{"formula": "TiSi2", "sg": "Cmcm", "case": "dissolved Nb, rich limits set by the pure elements or spontaneous vacancies, ignoring other compounds", "xc": "PBEsol on r2SCAN geometries", "remark": "the same calculation in r2SCAN missed its lab check; this route is in doubt", "equilibrium Ea for Ti-vacancy-assisted diffusion from the ground-state site, Ti-rich [eV]": 8.71, "Q (V_Ti mechanism, equilibrium, Si-rich, from the most stable site) [eV]": 6.48}
{"formula": "TiRu", "sg": "Pm-3m, No. 221", "case": "solute Au atoms, rich limits set by the pure elements or spontaneous vacancies, ignoring other compounds", "xc": "optB86b-vdW on r2SCAN geometries", "remark": "the same calculation in r2SCAN missed its lab check; may not be converged with the cell's size; this route is in doubt", "Q (V_Ti mechanism, equilibrium, Ru-rich, from the most stable site) [eV]": 4.84, "equilibrium Ea for Ti-vacancy-assisted diffusion from the ground-state site, Ti-rich [eV]": 8.48}
{"formula": "TiSi", "sg": "Pnma, No. 62", "case": "solute Co atoms, rich limits set by the pure elements or spontaneous vacancies, ignoring other compounds", "xc": "PBEsol on r2SCAN geometries", "remark": "the same calculation in r2SCAN missed its lab check", "equilibrium Ea for Ti-vacancy-assisted diffusion from the ground-state site, Ti-rich [eV]": 9.01, "Q (V_Si mechanism, equilibrium, Ti-rich, from the most stable site) [eV]": 3.77, "Q (V_Ti mechanism, equilibrium, Si-rich, from the most stable site) [eV]": 4.55, "equilibrium Ea for Si-vacancy-assisted diffusion from the ground-state site, Si-rich [eV]": 6.14}